Formula; System; Method; Remark; ³³S hfcc a_iso [MHz]; Uniaxial hyperfine constant (A∥ − a)/2 of sulfur-33 [MHz]
m-hafnium(IV) oxide; sulfur substituting for oxygen neighboring the hafnium vacancy (S_{O}–V_{Hf}), charge -1, spin 1/2, on the O site with 3 Hf at a mean 2.08 Å, about C1 symmetry, nucleus: S with 1 O at 1.61 Å and 2 Hf at 2.77 to 3.30 Å, part of the defect and with the most spin; r2SCAN on HSE06 geometries; "this charge is never the stable one; the isotropic part lacks core polarization"; 67.8; 69.7